DFT results

With MACE-MPA-0 (machine-learned potential), we obtain for Ti₆CoCu₅ (C2/m, #12) (remark: doubtful: it relaxed to a cell whose proportions differ from the given one's by over 8%) a G_VRH of 25.98 GPa, a modulus of elasticity (Hill average) of 72.58 GPa, a ν (Hill average) of 0.397, a polycrystalline P-wave velocity of 4.850 km s⁻¹, a shear sound speed (polycrystalline) of 2.005 km s⁻¹ and a Θ_D (elastic) of 278.8 K.